When a complex of the H interstitial and a Sn dopant on a Ga site (Hᵢ–Sn_Ga) in alpha-gallium nitride (spin-polarized, total moment 1 μB at charge state +1 and 0 μB at charge state 0, not the lowest-energy structure but a metastable one at charge state 0) is calculated with HSE06 (remark: one charge is never the lowest (negative U)), the (0/1+) defect level above the top of the valence band is 2.10 eV and the (0/1+) defect level below the bottom of the conduction band is 1.12 eV.